Relaxed structures from a DFT study of these cases:
- a Si vacancy with added 2 H near the interface of nitrided SiO2 on 4H-SiC(11-20)
- a Si vacancy near the interface of nitrided SiO2 on 4H-SiC(11-20)

They can include metastable forms and reference structures, such as a clean host or a free molecule. Learned potentials proposed many of the starting structures, and made any amorphous part.

A periodic cell (C68H6N12O60Si106, charge +1, net moment 1 μB), relaxed in HSE06:
252
Lattice="10.6618 0 0 0 10.0772 0 0.2082 1.0451 27.3764" pbc="T T T"
Si 2.623 0.165 0.607
C 2.713 2.127 0.576
Si 0.94 2.878 0.646
Si 8.003 0.401 0.733
Si 9.94 5.384 0.686
Si 6.187 7.815 0.72
C 6.292 9.688 0.713
Si 6.254 2.85 0.795
Si 4.581 5.281 0.792
Si 0.928 7.839 0.776
N 7.838 2.147 0.925
N 0.862 4.639 0.861
N 6.201 4.6 0.913
N 4.62 7.031 0.924
N 10.005 7.131 0.911
N 0.997 9.6 0.863
C 0.029 2.124 2.139
C 8.923 4.664 2.129
C 3.609 9.654 2.135
Si 0.065 0.235 2.173
Si 5.365 0.26 2.205
Si 3.57 2.74 2.207
Si 8.9 2.773 2.181
C 3.57 4.637 2.229
Si 1.807 5.269 2.204
Si 7.155 5.281 2.204
C 1.867 7.149 2.223
C 7.197 7.168 2.159
Si 3.638 7.748 2.214
Si 8.972 7.795 2.183
C 8.953 9.697 2.161
C 5.334 2.142 2.256
Si 2.708 0.214 3.709
Si 8.058 0.245 3.731
C 2.681 2.113 3.732
Si 0.906 2.747 3.719
C 0.922 4.64 3.748
Si 9.811 5.279 3.722
Si 0.947 7.79 3.746
Si 6.289 7.794 3.73
C 0.928 9.682 3.742
C 6.277 9.687 3.732
C 8.052 2.147 3.755
Si 6.261 2.763 3.764
C 6.273 4.657 3.764
Si 4.484 5.27 3.762
C 4.509 7.17 3.773
C 9.821 7.18 3.752
Si 0.048 0.236 5.274
Si 5.383 0.236 5.267
C 5.369 2.131 5.29
C 10.7 2.129 5.273
Si 3.589 2.746 5.269
Si 8.928 2.758 5.284
C 3.593 4.636 5.291
C 8.928 4.647 5.272
Si 1.817 5.269 5.274
Si 7.155 5.28 5.286
C 1.832 7.165 5.278
C 7.165 7.173 5.275
Si 3.608 7.793 5.287
Si 8.938 7.797 5.278
C 3.604 9.681 5.265
C 8.934 9.685 5.277
C 2.706 2.128 6.819
C 8.036 2.134 6.826
Si 0.93 2.752 6.803
Si 6.261 2.758 6.815
C 0.93 4.64 6.813
C 6.264 4.646 6.824
Si 4.488 5.272 6.816
Si 9.819 5.277 6.804
C 4.494 7.168 6.831
C 9.824 7.171 6.816
Si 0.939 7.793 6.796
Si 6.265 7.798 6.799
C 0.937 9.681 6.819
C 6.266 9.684 6.809
Si 2.712 10.312 6.804
Si 8.042 10.318 6.808
C 10.702 2.128 8.346
C 8.926 4.644 8.349
Si 1.822 5.271 8.332
Si 7.153 5.28 8.349
C 1.833 7.166 8.324
C 7.149 7.175 8.336
Si 8.923 7.795 8.337
Si 5.38 10.318 8.337
Si 10.706 10.316 8.349
C 5.373 2.132 8.352
Si 3.598 2.755 8.351
Si 8.926 2.755 8.355
C 3.6 4.645 8.358
Si 3.605 7.793 8.356
C 3.604 9.681 8.355
C 8.932 9.684 8.353
Si 0.919 7.796 9.815
C 2.706 2.126 9.901
C 8.04 2.132 9.907
Si 0.926 2.742 9.875
Si 6.262 2.76 9.875
C 0.925 4.629 9.866
C 6.269 4.642 9.889
Si 4.498 5.269 9.885
Si 9.813 5.271 9.877
C 4.502 7.169 9.931
C 9.823 7.168 9.861
Si 6.269 7.814 9.876
C 0.939 9.682 9.901
C 6.271 9.694 9.879
Si 2.714 10.314 9.886
Si 8.052 10.316 9.888
C 7.291 7.107 11.25
C 1.792 7.164 11.309
C 10.713 2.118 11.424
C 5.378 2.167 11.417
Si 8.929 2.742 11.447
Si 3.589 2.754 11.432
C 3.608 4.637 11.413
C 8.937 4.629 11.438
Si 1.825 5.25 11.368
Si 7.159 5.27 11.419
Si 3.537 7.812 11.398
Si 8.991 7.811 11.417
C 3.608 9.693 11.447
C 8.946 9.695 11.44
Si 5.393 10.348 11.394
Si 10.722 10.305 11.451
Si 1.014 7.798 12.846
C 0.951 4.609 12.933
Si 9.864 5.272 12.935
C 6.288 9.812 12.94
C 2.682 2.13 13.028
C 8.033 2.153 13.036
Si 0.906 2.702 12.978
Si 6.258 2.799 12.964
C 6.262 4.726 13.015
Si 4.432 5.234 12.988
C 9.926 7.161 12.951
H 6.237 8.719 13.01
Si 2.719 10.338 12.983
Si 8.089 10.314 13.002
C 3.875 7.037 13.124
C 0.976 9.662 13.069
N 2.363 7.013 13.922
N 10.601 2.004 14.301
N 5.263 2.172 14.273
N 3.518 4.543 14.311
Si 1.956 5.285 14.329
N 9.041 9.593 14.339
Si 9.036 7.837 14.449
Si 5.385 10.514 14.384
Si 3.659 2.821 14.478
Si 9.027 2.779 14.524
C 9.055 4.686 14.543
Si 7.285 5.374 14.484
N 7.471 7.105 14.47
C 3.664 9.782 14.512
Si 3.691 7.977 14.649
Si 10.625 10.337 14.563
H 6.747 7.631 14.939
H 3.167 10.19 15.401
O 6.309 10.008 15.602
O 1.027 5.282 15.658
O 9.867 7.182 15.715
H 8.456 2.287 15.795
O 6.459 4.912 15.792
Si 10.072 5.559 15.892
O 3.174 2.488 16.007
O 4.194 7.408 16.043
O 0.486 9.907 16.071
O 4.181 4.673 17.114
Si 5.762 5.029 17.226
Si 6.439 10.018 17.192
Si 3.369 3.309 17.416
O 9.654 5.105 17.378
Si 4.705 7.607 17.583
O 7.837 9.368 17.581
O 6.445 1.442 17.71
Si 0.576 9.955 17.716
O 5.893 6.541 17.772
O 5.228 9.116 17.758
O 0.481 1.422 18.132
O 1.936 3.573 18.072
O 6.441 3.993 18.242
O 1.984 9.348 18.233
O 4.261 2.495 18.497
O 3.507 7.32 18.605
O 10.114 9.152 18.569
Si 5.867 2.559 18.702
Si 0.987 2.66 19.019
Si 9.929 5.032 18.975
Si 8.565 9.282 19.021
O 10.344 3.529 19.392
O 0.487 6.031 19.35
Si 2.747 8.512 19.403
O 7.914 8.01 19.763
O 8.649 5.494 19.855
O 8.286 10.573 19.961
O 3.899 9.387 20.101
O 6.343 2.31 20.197
O 1.843 2.184 20.294
O 1.773 7.925 20.544
Si 8.438 6.846 20.746
Si 0.668 6.781 20.78
Si 7.228 1.201 20.976
O 9.894 7.384 21.23
Si 4.56 9.819 21.509
O 6.149 10.162 21.458
Si 2.364 1.861 21.778
O 3.769 1.088 21.888
O 1.041 5.716 21.937
O 7.451 6.602 21.987
O 8.066 1.977 22.119
O 1.191 0.984 22.477
O 4.306 8.609 22.543
O 2.637 3.199 22.644
O 9.678 4.132 22.667
O 6.999 4.223 22.939
Si 8.324 3.287 23.049
Si 0.179 5.162 23.198
Si 6.836 5.803 23.274
O 5.304 6.323 23.534
Si 4.936 7.893 23.844
O 10.187 6.382 23.996
O 6.388 8.537 24.065
Si 1.02 10.851 24.073
Si 2.311 3.402 24.215
O 1.192 4.544 24.28
O 10.131 10.739 24.436
O 1.895 9.591 24.532
O 8.57 2.788 24.573
O 7.693 6.002 24.641
O 1.653 2.061 24.823
O 7.555 10.526 25.021
O 3.597 3.75 25.107
Si 9.091 6.671 25.123
O 3.995 8.228 25.13
O 8.878 8.268 25.067
Si 8.887 1.337 25.198
Si 7.423 8.94 25.208
Si 2.838 9.173 25.773
Si 4.038 3.993 26.636
O 9.518 6.129 26.588
O 6.892 8.407 26.63
O 3.38 10.486 26.625
O 9.155 1.325 26.785
O 5.586 3.471 26.847
H 0.407 3.612 26.789
O 1.878 8.37 26.799
O 4.106 5.617 26.864
H 5.961 11.079 27.198

A periodic cell (C68H6N12O60Si106), relaxed in HSE06:
252
Lattice="10.6618 0 0 0 10.0772 0 0.2082 1.0451 27.3764" pbc="T T T"
Si 2.631 0.17 0.613
C 2.721 2.131 0.579
Si 8.011 0.406 0.739
Si 0.948 2.883 0.654
Si 9.95 5.388 0.693
Si 6.198 7.817 0.726
C 6.3 9.691 0.715
Si 6.261 2.854 0.801
Si 4.589 5.285 0.796
Si 0.937 7.843 0.786
N 7.845 2.152 0.928
N 0.872 4.644 0.868
N 6.209 4.604 0.915
N 4.628 7.035 0.923
N 10.014 7.136 0.915
N 1.005 9.605 0.867
C 0.037 2.129 2.143
C 8.932 4.669 2.133
C 3.617 9.659 2.137
Si 0.074 0.239 2.182
Si 5.374 0.264 2.21
Si 3.579 2.745 2.213
Si 8.908 2.778 2.188
C 3.579 4.642 2.232
Si 1.816 5.274 2.215
Si 7.163 5.285 2.21
C 1.877 7.154 2.23
C 7.207 7.172 2.162
Si 3.648 7.752 2.219
Si 8.981 7.799 2.192
C 8.961 9.702 2.164
C 5.342 2.146 2.258
Si 2.717 0.219 3.715
Si 8.067 0.25 3.739
C 2.689 2.118 3.734
Si 0.915 2.753 3.729
Si 9.82 5.285 3.732
Si 6.299 7.799 3.736
C 0.937 9.688 3.747
C 6.286 9.692 3.733
C 8.06 2.152 3.759
Si 6.269 2.768 3.77
C 0.932 4.646 3.755
C 6.283 4.662 3.767
Si 4.494 5.276 3.769
C 4.519 7.176 3.773
C 9.831 7.185 3.757
Si 0.957 7.795 3.76
Si 0.058 0.242 5.286
Si 5.392 0.242 5.272
C 0.046 2.135 5.279
C 5.378 2.136 5.292
Si 3.597 2.752 5.277
Si 8.936 2.764 5.294
C 3.602 4.642 5.293
C 8.938 4.653 5.277
Si 1.826 5.275 5.288
Si 7.164 5.285 5.294
C 1.842 7.172 5.29
C 7.177 7.179 5.275
Si 3.619 7.799 5.292
Si 8.95 7.802 5.289
C 3.612 9.688 5.265
C 8.944 9.691 5.28
C 2.713 2.135 6.819
C 8.045 2.139 6.83
Si 0.938 2.759 6.816
Si 6.269 2.764 6.822
C 0.94 4.648 6.822
C 6.274 4.653 6.827
Si 4.497 5.279 6.824
Si 9.829 5.283 6.818
C 4.505 7.175 6.824
C 9.836 7.177 6.822
Si 0.95 7.799 6.819
Si 6.278 7.803 6.805
C 0.945 9.688 6.825
C 6.276 9.69 6.807
Si 2.72 10.32 6.81
Si 8.053 10.322 6.819
C 5.378 2.138 8.349
C 1.843 7.175 8.345
C 7.169 7.18 8.334
C 3.61 9.691 8.349
Si 5.386 10.324 8.337
C 10.71 2.135 8.354
Si 3.603 2.762 8.358
Si 8.935 2.76 8.366
C 3.608 4.651 8.356
C 8.938 4.65 8.356
Si 1.832 5.28 8.353
Si 7.164 5.286 8.359
Si 3.616 7.801 8.355
Si 8.946 7.799 8.355
C 8.943 9.689 8.357
Si 10.718 10.32 8.366
C 2.71 2.138 9.9
C 8.042 2.136 9.907
Si 0.933 2.756 9.892
Si 6.265 2.769 9.879
C 0.94 4.645 9.886
C 6.274 4.649 9.889
Si 4.502 5.283 9.888
Si 9.826 5.277 9.894
C 4.508 7.181 9.892
C 9.85 7.173 9.878
Si 0.959 7.798 9.876
Si 6.274 7.815 9.87
C 0.949 9.687 9.911
C 6.277 9.697 9.867
Si 2.721 10.322 9.892
Si 8.057 10.32 9.897
C 7.292 7.11 11.242
C 10.712 2.127 11.428
C 5.373 2.177 11.407
Si 3.588 2.776 11.439
C 8.936 4.63 11.439
C 3.619 4.659 11.418
Si 1.836 5.273 11.412
Si 7.161 5.266 11.432
C 1.844 7.179 11.394
Si 3.618 7.805 11.425
Si 8.992 7.81 11.429
C 3.609 9.703 11.433
C 8.953 9.694 11.436
Si 5.383 10.351 11.373
Si 8.929 2.742 11.455
Si 10.729 10.31 11.465
Si 9.854 5.28 12.944
C 9.9 7.166 12.946
H 5.521 7.498 12.917
C 6.298 9.96 12.915
C 8.034 2.137 13.037
C 2.674 2.153 13.021
Si 0.9 2.725 12.99
Si 6.253 2.776 12.973
C 0.94 4.628 12.955
C 6.279 4.679 13.014
Si 4.484 5.292 12.975
C 4.481 7.163 12.979
Si 1.006 7.787 12.955
Si 2.712 10.347 12.98
Si 8.105 10.291 13.007
C 0.962 9.678 13.064
N 2.017 7.107 14.223
N 10.592 2.005 14.303
N 5.222 2.185 14.273
N 3.497 4.633 14.289
N 9.038 9.575 14.348
Si 1.897 5.371 14.384
Si 5.332 10.507 14.375
Si 9.019 2.771 14.525
Si 3.636 2.894 14.457
C 9.032 4.671 14.542
Si 7.27 5.351 14.486
N 7.463 7.078 14.484
Si 3.586 7.836 14.454
Si 9.024 7.811 14.459
C 3.65 9.704 14.458
Si 10.621 10.338 14.555
H 6.673 7.641 14.76
H 3.132 10.058 15.359
O 6.317 10.061 15.572
O 0.967 5.107 15.711
O 9.848 7.132 15.72
H 8.446 2.273 15.794
O 6.442 4.864 15.791
Si 10.046 5.508 15.902
O 4.211 7.35 15.877
O 3.126 2.536 15.979
O 0.464 9.924 16.077
O 4.142 4.682 17.119
Si 5.727 5.03 17.209
Si 6.38 10.008 17.159
Si 3.32 3.323 17.399
O 9.571 5.083 17.39
Si 4.634 7.589 17.416
O 5.135 9.107 17.64
O 7.76 9.339 17.59
O 6.393 1.415 17.736
O 5.837 6.553 17.725
Si 0.54 9.974 17.711
O 0.412 1.438 18.139
O 1.898 3.577 18.087
O 6.388 3.995 18.248
O 1.949 9.414 18.273
O 3.42 7.322 18.443
O 4.209 2.494 18.48
O 10.069 9.159 18.549
Si 5.813 2.557 18.693
Si 0.941 2.667 19.019
Si 9.878 5.027 18.972
Si 8.523 9.288 19.005
O 0.445 6.027 19.326
Si 2.744 8.486 19.338
O 10.305 3.535 19.418
O 7.9 8.028 19.794
O 8.62 5.501 19.882
O 8.255 10.59 19.939
O 3.945 9.278 20.065
O 6.286 2.311 20.198
O 1.793 2.186 20.299
O 1.793 7.884 20.501
Si 0.663 6.77 20.748
Si 8.436 6.861 20.759
Si 7.194 1.206 20.954
O 9.904 7.388 21.229
Si 4.556 9.772 21.47
O 6.137 10.15 21.452
O 3.733 1.03 21.812
Si 2.348 1.837 21.758
O 1.033 5.701 21.91
O 7.466 6.62 22.019
O 8.037 1.978 22.103
O 1.179 0.976 22.486
O 4.306 8.595 22.546
O 2.672 3.155 22.644
O 9.674 4.117 22.657
O 6.998 4.227 22.941
Si 8.315 3.28 23.034
Si 0.178 5.149 23.174
Si 6.843 5.805 23.287
O 5.309 6.318 23.551
Si 4.939 7.89 23.848
O 10.189 6.36 23.992
O 6.391 8.534 24.073
Si 1.023 10.847 24.081
Si 2.325 3.388 24.205
O 1.204 4.53 24.244
O 10.136 10.733 24.45
O 1.9 9.588 24.54
O 8.566 2.779 24.558
O 7.697 5.991 24.659
O 1.657 2.057 24.828
O 7.562 10.518 25.025
O 3.6 3.751 25.109
Si 9.101 6.66 25.124
O 4 8.23 25.136
O 8.885 8.258 25.058
Si 8.888 1.337 25.199
Si 7.432 8.932 25.211
Si 2.845 9.176 25.781
Si 4.043 3.996 26.639
O 9.535 6.131 26.591
O 6.909 8.405 26.637
O 3.386 10.491 26.627
O 9.156 1.336 26.785
O 5.593 3.476 26.849
H 0.418 3.62 26.793
O 1.887 8.373 26.808
O 4.114 5.62 26.865
H 5.97 11.081 27.2

A periodic cell (C68H6N12O60Si106, net moment 2 μB), relaxed in HSE06:
252
Lattice="10.6618 0 0 0 10.0772 0 0.2082 1.0451 27.3764" pbc="T T T"
Si 2.631 0.169 0.613
C 2.721 2.131 0.579
Si 8.011 0.405 0.739
Si 0.948 2.883 0.654
Si 9.95 5.388 0.693
Si 6.198 7.816 0.726
C 6.301 9.69 0.715
Si 6.261 2.853 0.801
Si 4.589 5.284 0.796
Si 0.937 7.843 0.786
N 7.845 2.151 0.928
N 0.873 4.643 0.867
N 6.209 4.604 0.915
N 4.628 7.035 0.923
N 10.014 7.135 0.915
N 1.005 9.604 0.867
C 0.037 2.128 2.143
C 8.932 4.668 2.133
C 3.618 9.658 2.137
Si 0.074 0.239 2.182
Si 5.374 0.263 2.211
Si 3.579 2.744 2.213
Si 8.908 2.777 2.188
C 3.579 4.641 2.232
Si 1.816 5.273 2.214
Si 7.163 5.284 2.21
C 1.877 7.153 2.23
C 7.207 7.171 2.162
Si 3.648 7.751 2.218
Si 8.982 7.798 2.191
C 8.962 9.701 2.164
C 5.342 2.145 2.258
Si 2.717 0.218 3.715
Si 8.067 0.249 3.74
C 2.689 2.117 3.734
Si 0.915 2.752 3.729
Si 9.82 5.284 3.732
Si 6.299 7.798 3.736
C 0.937 9.687 3.747
C 6.285 9.691 3.734
C 8.06 2.151 3.759
Si 6.269 2.767 3.77
C 0.932 4.645 3.755
C 6.283 4.661 3.766
Si 4.494 5.275 3.768
C 4.519 7.175 3.772
C 9.831 7.184 3.756
Si 0.957 7.794 3.76
Si 0.058 0.241 5.286
Si 5.392 0.241 5.273
C 0.046 2.134 5.279
C 5.378 2.135 5.292
Si 3.597 2.751 5.277
Si 8.936 2.762 5.294
C 3.602 4.641 5.293
C 8.938 4.652 5.277
Si 1.826 5.274 5.287
Si 7.164 5.284 5.294
C 1.842 7.171 5.289
C 7.177 7.178 5.275
Si 3.619 7.798 5.291
Si 8.95 7.801 5.289
C 3.612 9.687 5.265
C 8.944 9.69 5.281
C 2.713 2.134 6.819
C 8.045 2.138 6.83
Si 0.938 2.758 6.816
Si 6.269 2.763 6.823
C 0.94 4.647 6.822
C 6.274 4.651 6.826
Si 4.497 5.278 6.823
Si 9.83 5.282 6.817
C 4.505 7.174 6.823
C 9.836 7.176 6.822
Si 0.95 7.798 6.819
Si 6.278 7.801 6.805
C 0.945 9.687 6.826
C 6.276 9.688 6.808
Si 2.72 10.319 6.81
Si 8.053 10.321 6.819
C 5.378 2.136 8.349
C 1.844 7.174 8.345
C 7.169 7.178 8.333
C 3.609 9.69 8.349
Si 5.386 10.322 8.338
C 10.71 2.134 8.354
Si 3.604 2.761 8.358
Si 8.935 2.759 8.367
C 3.608 4.65 8.355
C 8.938 4.649 8.356
Si 1.832 5.279 8.353
Si 7.165 5.285 8.358
Si 3.616 7.8 8.354
Si 8.946 7.798 8.354
C 8.943 9.688 8.358
Si 10.718 10.319 8.366
C 2.71 2.138 9.9
C 8.042 2.134 9.908
Si 0.933 2.756 9.892
Si 6.265 2.767 9.878
C 0.941 4.644 9.885
C 6.273 4.646 9.886
Si 4.502 5.282 9.887
Si 9.827 5.276 9.893
C 4.508 7.18 9.891
C 9.851 7.172 9.877
Si 0.959 7.797 9.875
Si 6.274 7.812 9.87
C 0.949 9.686 9.911
C 6.277 9.694 9.87
Si 2.72 10.322 9.892
Si 8.056 10.318 9.898
C 7.296 7.101 11.237
C 10.712 2.126 11.428
C 5.373 2.177 11.407
Si 3.588 2.777 11.44
C 8.939 4.627 11.438
C 3.619 4.66 11.418
Si 1.837 5.273 11.411
Si 7.164 5.262 11.428
C 1.845 7.179 11.393
Si 3.619 7.806 11.424
Si 8.992 7.807 11.429
C 3.608 9.704 11.433
C 8.951 9.692 11.438
Si 5.381 10.351 11.375
Si 8.93 2.741 11.455
Si 10.728 10.309 11.466
Si 9.855 5.28 12.943
C 9.902 7.166 12.946
H 5.527 7.503 12.913
C 6.293 9.969 12.922
C 8.035 2.138 13.038
C 2.674 2.155 13.022
Si 0.9 2.726 12.99
Si 6.253 2.778 12.974
C 0.941 4.63 12.955
C 6.28 4.68 13.011
Si 4.486 5.295 12.973
C 4.486 7.168 12.977
Si 1.008 7.789 12.955
Si 2.712 10.349 12.98
Si 8.104 10.292 13.01
C 0.962 9.68 13.065
N 2.021 7.11 14.222
N 10.592 2.007 14.303
N 5.222 2.193 14.276
N 3.498 4.638 14.288
N 9.039 9.576 14.35
Si 1.899 5.375 14.383
Si 5.33 10.516 14.379
Si 9.019 2.772 14.525
Si 3.636 2.899 14.458
C 9.032 4.673 14.541
Si 7.27 5.354 14.482
N 7.462 7.083 14.475
Si 3.59 7.84 14.453
Si 9.024 7.813 14.457
C 3.65 9.708 14.459
Si 10.622 10.34 14.556
H 6.677 7.642 14.774
H 3.129 10.059 15.359
O 6.316 10.068 15.576
O 0.968 5.112 15.71
O 9.846 7.135 15.72
H 8.446 2.276 15.795
O 6.443 4.874 15.79
Si 10.046 5.511 15.901
O 4.215 7.354 15.876
O 3.124 2.542 15.98
O 0.465 9.926 16.077
O 4.143 4.687 17.118
Si 5.728 5.035 17.208
Si 6.379 10.012 17.162
Si 3.321 3.328 17.399
O 9.572 5.085 17.389
Si 4.634 7.593 17.416
O 5.134 9.111 17.642
O 7.759 9.341 17.591
O 6.395 1.418 17.741
O 5.837 6.557 17.727
Si 0.54 9.977 17.711
O 0.414 1.443 18.137
O 1.899 3.582 18.088
O 6.39 3.999 18.246
O 1.949 9.418 18.274
O 3.419 7.325 18.441
O 4.21 2.499 18.48
O 10.069 9.164 18.55
Si 5.814 2.562 18.694
Si 0.942 2.67 19.019
Si 9.879 5.03 18.971
Si 8.523 9.292 19.006
O 0.445 6.029 19.325
Si 2.744 8.488 19.338
O 10.305 3.538 19.418
O 7.901 8.031 19.796
O 8.619 5.504 19.881
O 8.254 10.594 19.939
O 3.946 9.279 20.065
O 6.287 2.317 20.2
O 1.792 2.188 20.299
O 1.794 7.886 20.501
Si 0.664 6.772 20.748
Si 8.437 6.864 20.76
Si 7.193 1.21 20.954
O 9.904 7.39 21.23
Si 4.556 9.774 21.47
O 6.136 10.154 21.451
O 3.732 1.032 21.812
Si 2.347 1.839 21.758
O 1.033 5.702 21.91
O 7.467 6.621 22.019
O 8.037 1.98 22.104
O 1.179 0.977 22.486
O 4.307 8.597 22.546
O 2.672 3.156 22.644
O 9.675 4.119 22.658
O 6.998 4.229 22.941
Si 8.315 3.281 23.035
Si 0.179 5.151 23.174
Si 6.843 5.807 23.287
O 5.309 6.32 23.551
Si 4.939 7.892 23.848
O 10.19 6.362 23.992
O 6.391 8.535 24.073
Si 1.022 10.848 24.081
Si 2.325 3.389 24.205
O 1.205 4.532 24.244
O 10.135 10.734 24.45
O 1.9 9.59 24.539
O 8.566 2.78 24.559
O 7.698 5.993 24.659
O 1.656 2.058 24.828
O 7.562 10.519 25.026
O 3.6 3.75 25.109
Si 9.101 6.662 25.124
O 4 8.231 25.135
O 8.886 8.259 25.059
Si 8.888 1.337 25.2
Si 7.432 8.933 25.211
Si 2.845 9.176 25.78
Si 4.043 3.995 26.639
O 9.536 6.131 26.59
O 6.909 8.405 26.637
O 3.386 10.491 26.627
O 9.156 1.336 26.785
O 5.593 3.475 26.849
H 0.418 3.62 26.793
O 1.887 8.373 26.807
O 4.115 5.62 26.865
H 5.97 11.081 27.201
